Computed values

short-circuited thin-film capacitor of (001)-oriented P4mm BaTiO$_{3}$ contacted by the SrO planes of two SrRuO$_{3}$(001) electrodes, 9 cation planes thick, ending in TiO2, cubic perovskite SrRuO3 strained to fit the film, abrupt single-domain model, polarity named as it started, at the interface that the polarization points away from by r2SCAN+rVV10 (remark: not checked against measurements; the film lost most of its polarization as it relaxed) → number of contacts from film Ti to electrode O, normalized by interface area 6.4 per nm², shortest contact distance between film Ti and electrode O atoms 1.91 Å, mean contact distance d(Ti_film–O_electrode) 1.91 Å, number of contacts from film O to electrode Sr, normalized by interface area 25.4 per nm², shortest contact distance between film O and electrode Sr atoms 2.73 Å, mean contact distance d(O_film–Sr_electrode) 2.73 Å